First-principles data

Co3Pd in Pmmm, (110) surface, 4.1 Å film by GGA-PBE => net magnetic moment 1.46 μB per atom
TiAl3-type VPt3, (100) facet, film 7.7 angstroms in thickness by r²SCAN => net magnetic moment 0.29 μB per atom
MnFeNi2 in Pmmm, no. 47, (110) facet, film 4.0 angstroms in thickness by GGA-PBEsol (remark: not the ground state) => net magnetic moment 1.94 μB per atom
CsCl-type cobalt monosilicide, (110) facet, film 11.8 angstroms in thickness by GGA-PBE => net magnetic moment 0.24 μB per atom
SrFePdGe2 in I-4m2, no. 119, (100) facet, film 4.2 angstroms in thickness by GGA-PBEsol => net magnetic moment 0.44 μB per atom
TiTaO4 in Cmmm, (010) surface, 6.7 Å film by r2SCAN+rVV10 => net magnetic moment 0.17 μB per atom
elemental chromium (Cr), (001)-cut slab, ca. 10 Å thick, outermost chromium exchanged for nickel by r²SCAN (remark: doubtful) => net magnetic moment 0.69 μB per atom
CrF2 in P21/c by HSE => net magnetic moment 1.33 μB per atom
manganese ditelluride (MnTe2) in Pa-3, no. 205 by HSE => net magnetic moment 0.34 μB per atom
cerium tritelluride (CeTe3) in Cmcm, no. 63, 2D form, number of layers: 2 by PBE+D3(BJ) => net magnetic moment 0.18 μB per atom
CrAu4 in I4/m by RPBE => net magnetic moment 0.81 μB per atom
AlCo in P-6m2, no. 187 by GGA-PBEsol => net magnetic moment 0.29 μB per atom
HfNbV2O8 in Pmmm, no. 47 by GGA-PBEsol => net magnetic moment 0.24 μB per atom
MnTiSb2 in P-3m1, (11-20) surface, 4.0 Å film by GGA-PBE => net magnetic moment 1.11 μB per atom
Fe3NiB2 in Fmm2 by SCAN => net magnetic moment 1.19 μB per atom
bcc elemental iron, (001) facet, film 4.2 angstroms in thickness by GGA-PBEsol => net magnetic moment 2.75 μB per atom